Simulation summary

Compound & Symmetry & System & Method & Remark & Result \\
\hline
PtTaF6 & C2/m & -2.4% biaxial strain in the (100) plane & r2SCAN+rVV10 & - & longest Pt–X distance (X = first-shell neighbor) 2.158 Å \\
Mg2Zn3S2Se3 & Imm2 & - & GGA-PBEsol & - & average volume per atom 22.4 Å3/atom \\
hexagonal Y$_3$RuGa$_3$Ge$_2$ & #189 & - & HSE & - & calculated bandgap 0.00 eV \\
CoNiSi2 & P21 & +3.6% biaxial strain in the (010) plane & r²SCAN & - & mean in-plane stress (negative in compression) 11.85 GPa \\
tetragonal Ti$_2$WMn$_3$ & #123 & - & BEEF-vdW & - & average volume per atom 13.3 Å3/atom \\
trigonal PbMg$_2$S$_3$ & #156 & - & HLE17 & - & calculated bandgap 2.23 eV \\
monoclinic Cu$_{2}$HgSSe$_{3}$Sn & Cm & -1.5% uniaxial deformation along [001] & PET-OMat-S+D3(BJ) (machine-learned potential) & - & average volume per atom 23.4 Å3/atom \\
trigonal Mn$_2$Ga$_2$Si & #164 & spin polarization neglected & LDA & doubtful: it includes the strain energy of another functional's geometry & energy relative to the FM-initialized state 68.37 meV per Mn atom \\
monoclinic Be$_2$CuScTe$_4$ & #5 & - & HSE & - & calculated bandgap 2.37 eV \\
orthorhombic BeCd$_2$SSe$_2$ & #44 & - & GGA-PBEsol & without LO-TO splitting & maximum zone-center phonon frequency (no LO-TO splitting) 486 cm⁻¹ \\
cubic Y$_3$TiO & #221 & - & r²SCAN & - & density of electronic states g(E) within roughly 0.2 eV on either side of the Fermi level 0.834 states/eV per atom; electron spin polarization in an energy window around E$_F$ -20.08 %; shear modulus (VRH average) 41.84 GPa; Hill Young's modulus E$_H$ 105.5 GPa; elastic tensor component C$_{11}$ 105.4 GPa; elastic tensor component C$_{12}$ 57.31 GPa \\
Ba4Pt & Pm-3m & - & GGA-PBEsol & without LO-TO splitting & maximum zone-center phonon frequency (no LO-TO splitting) 98 cm⁻¹ \\
orthorhombic NbMoSi & #62 & at a pressure of 10 GPa & r²SCAN & - & average volume per atom 14.9 Å3/atom \\
hexagonal LuIrAl & #189 & keeping the UIrAl lattice & HSE & - & calculated bandgap 0.00 eV \\
rhombohedral Ti$_2$Co$_3$Ag$_2$ & #160 & - & SevenNet-l3i5 (machine-learned potential) & without LO-TO splitting & maximum zone-center phonon frequency (no LO-TO splitting) 306 cm⁻¹ \\
tetragonal SrPbHfNbO$_6$ & #129 & - & r²SCAN & - & average volume per atom 13.6 Å3/atom \\